Calculated properties

Crystal  Symmetry  Case  Theory  Remark  Result
periclase (MgO)  -  Li-Li pair (LiMg–LiMg), most stable configuration of each charge state  HSEsol  the supercell may bias an open shell's anisotropy; not checked against measurements  slope of the formation energy with tensile biaxial strain in the (001) plane (charge -1, Fermi level at the valence band top, minimum over orientations) -5 meV/%; slope of the formation energy with tensile biaxial strain in the (001) plane (charge -1, Fermi level at the valence band top, maximum over orientations) -4 meV/%; slope of the formation energy with tensile strain under uniaxial stress along [110] (charge -1, Fermi level at the valence band top, minimum over orientations) -36 meV/%; slope of the formation energy with tensile strain under uniaxial stress along [110] (charge -1, Fermi level at the valence band top, maximum over orientations) 32 meV/%
rutile SnO₂  -  Al-Al pair (AlSn–AlSn), most stable configuration of each charge state  r2SCAN meta-GGA  the supercell may bias an open shell's anisotropy; not checked against measurements  slope of the formation energy with tensile biaxial strain in the (001) plane (charge -1, Fermi level at the valence band top) 161 meV/%; slope of the formation energy with tensile strain under uniaxial stress along [100] (charge -1, Fermi level at the valence band top) 32 meV/%
cubic Y₂O₃  -  N-Ge pair (NO–GeY), most stable configuration of each charge state  r2SCAN meta-GGA  the supercell may bias an open shell's anisotropy; not checked against measurements  slope of the formation energy with tensile biaxial strain in the (001) plane (charge +1, Fermi level at the valence band top, minimum over orientations) 53 meV/%; slope of the formation energy with tensile biaxial strain in the (001) plane (charge +1, Fermi level at the valence band top, maximum over orientations) 114 meV/%; slope of the formation energy with tensile strain under uniaxial stress along [110] (charge +1, Fermi level at the valence band top, minimum over orientations) 3 meV/%; slope of the formation energy with tensile strain under uniaxial stress along [110] (charge +1, Fermi level at the valence band top, maximum over orientations) 65 meV/%
monoclinic HfO₂  -  Ta-Sc pair (TaHf–ScHf), most stable configuration of each charge state  r2SCAN meta-GGA  the supercell may bias an open shell's anisotropy; not checked against measurements  slope of the formation energy with tensile biaxial strain in the (001) plane (charge -1, Fermi level at the valence band top) 10 meV/%; slope of the formation energy with tensile strain under uniaxial stress along [100] (charge -1, Fermi level at the valence band top) -41 meV/%
α-quartz SiO₂  P3₂21  vacancy-Ge pair (VSi–GeSi), most stable configuration of each charge state  HSE06 hybrid DFT  depends on the cell's size; the supercell may bias an open shell's anisotropy; not checked against measurements  slope of the formation energy with tensile biaxial strain in the (001) plane (charge -1, Fermi level at the valence band top) 240 meV/%; slope of the formation energy with tensile strain under uniaxial stress along [100] (charge -1, Fermi level at the valence band top, minimum over orientations) -33 meV/%; slope of the formation energy with tensile strain under uniaxial stress along [100] (charge -1, Fermi level at the valence band top, maximum over orientations) 322 meV/%
zircon-type HfSiO₄  -  Ti-Si pair (TiHf–SiHf), most stable configuration of each charge state  r2SCAN meta-GGA  the supercell may bias an open shell's anisotropy; not checked against measurements  slope of the formation energy with tensile biaxial strain in the (001) plane (charge -1, Fermi level at the valence band top) 368 meV/%; slope of the formation energy with tensile strain under uniaxial stress along [100] (charge -1, Fermi level at the valence band top, minimum over orientations) 117 meV/%; slope of the formation energy with tensile strain under uniaxial stress along [100] (charge -1, Fermi level at the valence band top, maximum over orientations) 232 meV/%
bixbyite In2O3  Ia-3  Mg on In's site next to N on O's site, in its lowest form at each charge  r2SCAN meta-GGA  the supercell may bias an open shell's anisotropy; not checked against measurements  slope of the formation energy with tensile biaxial strain in the (001) plane (charge +1, Fermi level at the valence band top, minimum over orientations) -32 meV/%; slope of the formation energy with tensile biaxial strain in the (001) plane (charge +1, Fermi level at the valence band top, maximum over orientations) 62 meV/%; slope of the formation energy with tensile strain under uniaxial stress along [110] (charge +1, Fermi level at the valence band top, minimum over orientations) -16 meV/%; slope of the formation energy with tensile strain under uniaxial stress along [110] (charge +1, Fermi level at the valence band top, maximum over orientations) 58 meV/%
alpha-Al₂O₃  R3̄c  Y-C pair (YAl–CO), most stable configuration of each charge state  DD-r2SCAN  the supercell may bias an open shell's anisotropy; not checked against measurements  slope of the formation energy with tensile biaxial strain in the (001) plane (charge -1, Fermi level at the valence band top) -721 meV/%; slope of the formation energy with tensile strain under uniaxial stress along [100] (charge -1, Fermi level at the valence band top, minimum over orientations) -269 meV/%; slope of the formation energy with tensile strain under uniaxial stress along [100] (charge -1, Fermi level at the valence band top, maximum over orientations) -244 meV/%
α-CaF₂  -  vacancy-Y pair (VF–YCa), most stable configuration of each charge state  DD-r2SCAN  the supercell may bias an open shell's anisotropy; not checked against measurements  slope of the formation energy with tensile biaxial strain in the (001) plane (charge +1, Fermi level at the valence band top) -5 meV/%; slope of the formation energy with tensile strain under uniaxial stress along [110] (charge +1, Fermi level at the valence band top) -1 meV/%
HfZrO₄  Pc  Y-W pair (YZr–WHf), ordered alloy, lowest-energy configuration for each charge state  HSE06 hybrid DFT  the supercell may bias an open shell's anisotropy; not checked against measurements  slope of the formation energy with tensile biaxial strain in the (001) plane (charge 0) -34 meV/%; slope of the formation energy with tensile strain under uniaxial stress along [100] (charge 0) -4 meV/%
m-ZrO₂  -  Nb-F pair (NbZr–FO), most stable configuration of each charge state  HSE06 hybrid DFT  the supercell may bias an open shell's anisotropy; not checked against measurements  slope of the formation energy with tensile biaxial strain in the (001) plane (charge +1, Fermi level at the valence band top) 52 meV/%; slope of the formation energy with tensile strain under uniaxial stress along [100] (charge +1, Fermi level at the valence band top) 28 meV/%
rutile GeO₂  -  Cr incorporated on the Ge sublattice (CrGe), most stable configuration of each charge state  DD-r2SCAN  the supercell may bias an open shell's anisotropy; not checked against measurements  slope of the formation energy with tensile biaxial strain in the (001) plane (charge -1, Fermi level at the valence band top) -62 meV/%; slope of the formation energy with tensile strain under uniaxial stress along [100] (charge -1, Fermi level at the valence band top) -16 meV/%
Si2N2O  Cmc21  N on O's site next to N on O's site, in its lowest form at each charge  HSE06 hybrid DFT  the supercell may bias an open shell's anisotropy; not checked against measurements  slope of the formation energy with tensile biaxial strain in the (001) plane (charge +1, Fermi level at the valence band top) -124 meV/%; slope of the formation energy with tensile strain under uniaxial stress along [100] (charge +1, Fermi level at the valence band top) 23 meV/%
rock salt TaC  -  Zn incorporated on the Ta sublattice (ZnTa)  r2SCAN meta-GGA  not checked against measurements  slope of the formation energy with tensile biaxial strain in the (001) plane 12 meV/%; slope of the formation energy with tensile strain under uniaxial stress along [100] 5 meV/%
rhombohedral LaAlO3  R-3c  Cr on Al's site, in its lowest form at each charge  DD-r2SCAN  rough, as the host's stress is far from linear; the supercell may bias an open shell's anisotropy; not checked against measurements  slope of the formation energy with tensile biaxial strain in the (001) plane (charge 0) -106 meV/%; slope of the formation energy with tensile strain under uniaxial stress along [100] (charge 0) -25 meV/%